Calculations on the Al2 Mo3 Nb3(10-11) surface (R32) with r2SCAN (remark: on (10−11), C next to Nb, H to Mo and Nb) yield a r2SCAN energy of CH4 fragments coadsorbed on neighboring sites of -0.62 eV.
With HSE06, we obtain for As2 Cl9 Cs2 Rb1 (P-3m1) a calculated Eg^dir of 3.16 eV.
Calculations on the AlB2-type TiB2(10-11) surface (P6/mmm) with the study of adsorption in HSE06+D4 (starting from r2SCAN's structures) yield an adsorption energy E_ads of CO calculated using HSE06 with the D4 dispersion correction of -1.61 eV.
With r2SCAN, we obtain for LaAg2Zn3 (P6/mmm) a calculated VBM–CBM gap of 0.0 eV.